Mo2Zn9Ga3 (space group P-3m1) by DFT (r2SCAN) -> ρ (I ∥ a) at 300 K 29 μΩ cm, resistivity ρc at T = 300 K 23 μΩ cm
lithium antimonate (space group Pnna) by DFT (r2SCAN) (remark: without LO-TO splitting) -> highest optical phonon frequency at Γ 783 1/cm
ZrY2S5 (space group Pnma) by DFT (r2SCAN) -> specific isochoric heat capacity cv at T = 298 K 0.423 J/g·K
barium tetrafluorobromate (space group I-4) by DFT (r2SCAN) -> Ba phonon band center 85 1/cm, Br phonon band center 217 1/cm, F phonon band center 242 1/cm
copper(II) chromate (space group C2/c) by r²SCAN and HSE06 -> electronic contribution to the dielectric constant 3.87, ε_ion 1.94, n 1.97, optical anisotropy Δn 0.309, reflectance in the transparent region below the gap 0.106, electronic polarizability volume 10.2 Å³ per formula unit
Pt2CoO6 (space group P-31m) by r²SCAN+U -> √⟨u_c²⟩ of Co at 298 K 0.074 Å, root-mean-square displacement of cobalt perpendicular to the c axis at 298 K 0.065 Å, √⟨u_c²⟩ of Pt at 298 K 0.057 Å, root-mean-square displacement of platinum perpendicular to the c axis at 298 K 0.051 Å, √⟨u_c²⟩ of O at 298 K 0.077 Å, root-mean-square displacement of oxygen perpendicular to the c axis at 298 K 0.072 Å
RuNiSbO6 (space group P-31c) by r²SCAN+U -> F_vib(50 K) 73 meV/atom, F_vib(100 K) 72 meV/atom, F_vib(200 K) 64 meV/atom, F_vib(298 K) 50 meV/atom, F_vib(600 K) -27 meV/atom, F_vib(1000 K) -185 meV/atom
ZnDyPO (space group R-3m) by DFT (r2SCAN) -> F_vib(50 K) 44 meV/atom, F_vib(100 K) 42 meV/atom, F_vib(200 K) 27 meV/atom, F_vib(298 K) 4 meV/atom, F_vib(600 K) -110 meV/atom, F_vib(1000 K) -318 meV/atom